Computed values

TaAl (P-6m2)
functional: LAK
theoretical bandgap: 0.00 eV
measured: TaAl (phase not stated): band gap 0 eV (metallic, no gap)